the first-order saddle point on the gas-phase ligand-exchange pathway from RhCl(CO)2 + GeH4 to RhH(CO)2 + GeH3Cl (step 2 of the 2-step path with 2S+1 = 1) was studied in ωB97X-D3(BJ), where its length of the Rh–Cl bond that is cleaved in the reaction equals 2.43 Å, its bond order (Mayer) of the Rh–Cl bond broken on going from reactants to products equals 0.50, its length of the Ge–H bond that is cleaved in the reaction equals 3.68 Å, its bond order (Mayer) of the Ge–H bond broken on going from reactants to products equals 0.00, its d(Rh–H) for the bond formed by the reaction equals 1.56 Å and its Mayer bond order of the new Rh–H bond made by the reaction equals 0.87.